First-principles data

The reaction Hf(NMe2)4 → HfC8H24N4(H)* (in which the surface's O-H bond parts, with what it took from the surface in brackets; Hf(NMe2)4 = tetrakis(dimethylamido)hafnium) at a full inhibitor layer of (dimethylamino)dimethyl(3,3,3-trifluoropropyl)silane (bound by SiMe2(C2H4CF3)(NMe2) + H* → SiC5H10F3* + C2H7N; 1.7 per nm²) on a-HfO2 with an OH site density of 6.7 sites/nm² (1.19 nm² cell, gas at 10 Pa) was studied in transition-state theory on ωB97M-V//r2SCAN+rVV10 (remark: not checked against measurements; a product has no bond to the surface, and might desorb; one patch of a glass that a learned potential made; the product can fall back, so it assumes a further step that takes 1 s; with estimated vibrations), where its log10 of the net rate per site in s⁻¹, ignoring competing reactions (150 °C) equals -18.8, its log10 of the net rate per site in s⁻¹, ignoring competing reactions (250 °C) equals -19.2 and its log10 of the net rate per site in s⁻¹, ignoring competing reactions (350 °C) equals -19.4.